Simulation summary

Si0.5Ge0.5(100)(2×1) with two Cl per dimer (one on each atom), etch step (*Ge)GeCl3 + *Si-Cl → *Ge-*Si + GeCl4(g), where the two that stay were already bonded before the step (GeCl4 leaving, with a neighbour's Cl; once the site has reacted with 2 HCl), at the Ge that starts bonded to Cl at 2.15, Cl at 2.15, Cl at 2.16 and Ge at 2.49 Å, whose 2.49 Å bond breaks, 1.22 nm² cell by HSE06-D3(BJ)//r²SCAN+rVV10 (remark: not checked against measurements; includes the strain of a crowded layer; one random arrangement of the alloy) -> reaction energy (to the separated products, at the best site found) 1.93 eV
decomposition of *HCOOH to *HCO and *OH on PF3-modified Ru(0001) (PF3 coverage 2.9 nm⁻²), 1.02 nm² cell by optB88-vdW//rev-vdW-DF2 (remark: not checked against measurements) -> surface reaction energy ΔE, each adsorbate in its own cell -0.33 eV
hydroxylated bixbyite Y2O3(111) with 3.1×10¹⁴ cm⁻² bridging OH groups, reaction O-H* + Si2Cl6 → O-Si(SiCl3)Cl2* + HCl (first ligand exchange; SiCl3 = trichlorosilyl), 1.94 nm² cell by rev-vdW-DF2//r²SCAN+rVV10 (remark: not checked against measurements; other bonds change too) -> energy of reaction between isolated reactants and isolated products -1.75 eV, energy of the adsorbed products relative to the separated reactants, before desorption -2.06 eV, energy needed to release the adsorbed product into the gas phase 0.31 eV
elementary step ZrCl4(ads) + AlI3(ads) → AlClI3(ads) + ZrCl3(ads) on Al-terminated D0_23 ZrAl3(110) by RPBE//rev-vdW-DF2 (remark: this method puts whole depositions too far uphill) -> surface reaction energy ΔE, each adsorbate in its own cell 1.28 eV
the reaction CH3CH* → CH3* + CH* on Si/Ti-terminated Ti5Si3(0001) by RPBE//rev-vdW-DF2 (remark: not checked against measurements; the program warned about an electronic state) -> surface reaction energy ΔE, each adsorbate in its own cell -0.72 eV
F/NH-terminated a-Si3N4 (4.3 F/nm², 4.3 NH/nm²), etch step (*N)2(*NH)SiF + CHF3(g) → (*N)2SiF2 + *NH(CHF2) (CHF3 breaking the Si-N back bond (to *NH)), at the Si that starts bonded to F at 1.59, N at 1.69, N at 1.80 and N at 1.84 Å, whose 1.69 Å bond breaks, 1.16 nm² cell by rev-vdW-DF2//r²SCAN+rVV10 (remark: not checked against measurements; one patch of a glass that a learned potential made; one site of one small amorphous model; other bonds change too; the surface is metastable, as it has a lower form) -> reaction energy at the most favourable site found (product relative to separated reactants) 1.46 eV
elementary step CH2CCHC* → CHCCHC* + H* on the Si-terminated (210) surface of HfSi (cell with b < c < a) by RPBE//rev-vdW-DF2 (remark: not checked against measurements) -> surface reaction energy ΔE, each adsorbate in its own cell 0.74 eV
elementary step C2H5* → CH3CH* + H* at the Hf/N-terminated (100) surface of HfN by r²SCAN+rVV10//rev-vdW-DF2 (remark: not checked against measurements) -> surface reaction energy ΔE, each adsorbate in its own cell 0.65 eV
elementary step CH3C(CH3)NH* + * → CH3C(CH3)N* + H* on NiAl(100) with Al termination by optB88-vdW//rev-vdW-DF2 (remark: not checked against measurements) -> surface reaction energy ΔE, each adsorbate in its own cell -0.20 eV
the reaction SiCl3OCH(CH3)2* → CH3CH(CH3)O* + SiCl3* on Si/Ti-terminated C54-TiSi2(131) (axes a < b < c) by optB88-vdW//rev-vdW-DF2 (remark: not checked against measurements) -> surface reaction energy ΔE, each adsorbate in its own cell -1.77 eV
HCl* dissociation into Cl* and H* on F-precovered, Si-terminated tetragonal WSi2(112) (12.1 F/nm²), 1.24 nm² cell by RPBE//rev-vdW-DF2 (remark: not checked against measurements; the surface itself rearranges; the layer rearranges into a higher form than its reference, and a lower one may exist; the layer has a lower arrangement that the search missed; the search may have missed a lower arrangement of the layer; may include a further rebuilding of the surface) -> surface reaction energy ΔE, each adsorbate in its own cell -0.57 eV
bare Si(100) in the buckled-dimer p(2×2) phase, reaction AlMe2* → AlMe* + Me* (further dissociation; following AlMe3 → AlMe2* + Me*; the grafted Al is bonded to two Si of the surface), 1.18 nm² cell by RPBE//r²SCAN+rVV10 (remark: not checked against measurements) -> reaction energy ΔE -0.66 eV, reaction energy (to the product, at the best site found) -1.03 eV
Ni(CO)* → Ni* + CO* on the Al-terminated (10-11) surface of Ni2Al3 by RPBE//rev-vdW-DF2 (remark: this method puts whole depositions too far uphill) -> surface reaction energy ΔE, each adsorbate in its own cell 0.84 eV
CHCF2* dissociation to CCF2* + H* at the (100) surface of rhodium by RPBE//rev-vdW-DF2 (remark: not checked against measurements) -> surface reaction energy ΔE, each adsorbate in its own cell -0.45 eV
SiH3CH3* → CH3* + SiH3* on Co-precovered, Si-terminated CoSi2(111) (5.4 Co/nm²), 1.12 nm² cell by rev-vdW-DF2 (remark: not checked against measurements; an adsorbed state may be short-lived; it may split as it lands; the program warned about an electronic state) -> surface reaction energy ΔE, each adsorbate in its own cell -0.55 eV
Ge(110) capped by a monolayer of H, one on each topmost Ge, etch step (*Ge)(*GeH)2GeI + I2(g) → (*Ge)(*GeH)GeI2 + *GeHI (I2 breaking the Ge-Ge chain bond), 1.36 nm² cell by HSE06-D3(BJ)//r²SCAN+rVV10 (remark: not checked against measurements) -> reaction energy relative to the separated reactants, at the most favorable site found 0.70 eV
the reaction SiClI* → SiI* + Cl* on Ni/Si-terminated NiSi(010) (axes b < a < c) by optB88-vdW//rev-vdW-DF2 (remark: not checked against measurements) -> surface reaction energy ΔE, each adsorbate in its own cell -0.15 eV
SiH3Cl(ads) → SiH3(ads) + Cl(ads) on iPr-dad-precovered (0.6 nm⁻²) Co/Si-terminated CoSi(100), 1.56 nm² cell, iPr-dad: 1,4-diisopropyl-1,4-diazabutadiene by rev-vdW-DF2 (remark: not checked against measurements; it may split as it lands) -> surface reaction energy ΔE, each adsorbate in its own cell -0.22 eV
amorphous Si2N2O with 1.7 NH2, 3.4 OH and 3.4 NH per nm², etch step (*NH)2(*O)SiF + HCl(g) → (*NH)(*O)SiClF + *NH2 (HCl breaking the Si-N back bond), at the Si that starts bonded to F at 1.59, O at 1.64, N at 1.69 and N at 1.71 Å, whose 1.71 Å bond breaks, 1.18 nm² cell by HSE06-D3(BJ)//r²SCAN+rVV10 (remark: not checked against measurements; its edge-sharing tetrahedra may be unusually reactive; one patch of a glass that a learned potential made; one site of one small amorphous model; the surface is metastable, as it has a lower form) -> ΔE (separated reactants → product) -0.66 eV
α-Al2O3(0001), hydroxylated, 15.3 bridging OH groups/nm², reaction O-H* + (O)2HfCl2* → (O)3HfCl* + HCl (later ligand exchange; following O-H* + HfCl4 → O-HfCl3* + HCl and then O-H* + O-HfCl3* → (O)2HfCl2* + HCl; the grafted Hf is bonded to two O and one OH of the surface), 1.37 nm² cell by ωB97M-V//r²SCAN+rVV10 (remark: not checked against measurements; may be largely strain) -> reaction energy ΔEr to the isolated products 2.44 eV, energy change of reaction up to the adsorbed products 2.07 eV, energy needed to release the adsorbed product into the gas phase 0.36 eV
decomposition of *CH3OH to *CH3 and *OH on CH2CHCH2-modified Ir(111) (CH2CHCH2 coverage 2.9 nm⁻²), 1.03 nm² cell by RPBE//rev-vdW-DF2 (remark: not checked against measurements) -> surface reaction energy ΔE, each adsorbate in its own cell 0.49 eV
splitting of surface-bound N2H4 into 2 surface-bound NH2 fragments on the (321) face of molybdenum already carrying 1.2 C6H6 per square nanometer, 1.67 nm² cell by optB88-vdW//rev-vdW-DF2 (remark: not checked against measurements) -> surface reaction energy ΔE, each adsorbate in its own cell -3.59 eV
reaction Ru(CH3C(O)CHC(CH2)O)(acac)(CO)2* → Ru(acac)(CO)2* + CH3C(O)CHC(CH2)O* on Al/Ru-terminated RuAl(110), acac: acetylacetonate by RPBE//rev-vdW-DF2 (remark: this method puts whole depositions too far uphill) -> surface reaction energy ΔE, each adsorbate in its own cell -1.09 eV
reaction Sc(N(CH3)2)2* + H* → Sc(N(CH3)2)* + HN(CH3)2* on Sc/Si-terminated ScSi(010) (axes c < a < b) by r²SCAN+rVV10//rev-vdW-DF2 (remark: this method puts whole depositions too far uphill) -> surface reaction energy ΔE, each adsorbate in its own cell 1.38 eV